DFT results

LAK + Landauer transport run on Ni at the (10-13)[1-210] symmetric tilt grain boundary in hcp Ru, substituting for Ru, 4.5 solute atoms per nm² (remark: the same calculation in r2SCAN missed its lab check on pure metals' clean boundaries; may not be converged) finished: segregation-induced change in GB specific resistance = 0.103 fΩ m², areal resistance = 0.422 fΩ m², mean electron reflectance = 42.7 %, Landauer conductance per unit area = 1.012 ×10¹⁵ S/m²
LAK + Landauer transport run on Mg-decorated Σ9 (114)[11̄0] symmetric tilt grain boundary in bcc W, substituting for W, 1.17 solute atoms per nm² (remark: the same calculation in r2SCAN missed its lab check on pure metals' clean boundaries; may not be converged) finished: segregation-induced change in GB specific resistance = 0.090 fΩ m², areal resistance = 1.64 fΩ m², mean electron reflectance = 55.6 %, Landauer conductance per unit area = 0.3400 ×10¹⁵ S/m²
PBEsol + Landauer transport run on Σ3 (111)[11̄0] symmetric tilt grain boundary of CsCl-structured NiAl with substitutional Ag on Ni sites, 3.52 solute atoms per nm² (remark: the same calculation in r2SCAN missed its lab check on pure metals' clean boundaries; may not be converged) finished: segregation-induced change in GB specific resistance = 0.127 fΩ m², areal resistance = 0.807 fΩ m², mean electron reflectance = 46.7 %, Landauer conductance per unit area = 0.5785 ×10¹⁵ S/m²
PBEsol + Landauer transport run on Sn-doped Σ5 (001) twist grain boundary of fcc Rh, substituting for Rh, 1.38 solute atoms per nm² (remark: the same calculation in r2SCAN missed its lab check on pure metals' clean boundaries; may not be converged) finished: segregation-induced change in GB specific resistance = 0.070 fΩ m², areal resistance = 0.491 fΩ m², mean electron reflectance = 53.7 %, Landauer conductance per unit area = 1.094 ×10¹⁵ S/m²